- gaseous RuOF4⁻, doublet, anion of: tetrafluorooxoruthenium: PBE0-D3(BJ)//ωB97X-D3(BJ) (remark: a ground state's spin is unsure) ΔE_el(doublet → quartet) -0.02 eV
- gaseous IrBr3⁻, doublet, anion of: iridium tribromide: r2SCAN-D4//ωB97X-D3(BJ) (remark: a ground state's spin is unsure) ΔE_el(doublet → quartet) 0.02 eV
- gaseous RuHF3⁺, doublet, cation of: trifluorohydridoruthenium: PBE0-D3(BJ)//ωB97X-D3(BJ) ΔE_el(doublet → quartet) 0.36 eV
- gaseous Mo(cod)⁻, doublet, anion of: (1,5-cyclooctadiene)molybdenum: B2GP-PLYP-D3(BJ)//ωB97X-D3(BJ) (remark: a ground state's spin is unsure) ΔE_el(doublet → quartet) -0.02 eV
- gaseous RuH2(CO)⁺, doublet, rearranged, cation of: carbonyldihydridoruthenium: B2GP-PLYP-D3(BJ)//ωB97X-D3(BJ) (remark: a ground state's spin is unsure) ΔE_el(doublet → quartet) -0.01 eV
- gaseous TaCl(OEt), name: chloro(ethoxo)tantalum: ωB97M-V//ωB97X-D3(BJ) (remark: a ground state's spin is unsure; spin-contaminated) ΔE_el(doublet → quartet) 0.17 eV
- gaseous MoOI2⁻, doublet, anion of: diiodooxomolybdenum: B2GP-PLYP-D3(BJ)//ωB97X-D3(BJ) ΔE_el(doublet → quartet) 0.28 eV
- gaseous Ni(NMe2)2⁺, doublet, cation of: bis(dimethylamido)nickel: B2GP-PLYP-D3(BJ)//ωB97X-D3(BJ) (remark: a ground state's spin is unsure) ΔE_el(doublet → quartet) 0.12 eV
- gaseous Mo(NtBu)Cl2⁻, doublet, anion of: (tert-butylimido)dichloromolybdenum: r2SCAN-D4//ωB97X-D3(BJ) (remark: a ground state's spin is unsure) ΔE_el(doublet → quartet) -0.02 eV
- gaseous RhI3⁺, doublet, rearranged, cation of: rhodium triiodide: ωB97M-V//ωB97X-D3(BJ) (remark: a ground state's spin is unsure) ΔE_el(doublet → quartet) 0.14 eV
- gaseous Ru(PMe3)⁻, doublet, anion of: (trimethylphosphine)ruthenium: B2GP-PLYP-D3(BJ)//ωB97X-D3(BJ) ΔE_el(doublet → quartet) 0.23 eV
- gaseous IrMeF, name: fluoro(methyl)iridium: ωB97M-V//ωB97X-D3(BJ) (remark: a ground state's spin is unsure) ΔE_el(doublet → quartet) 0.10 eV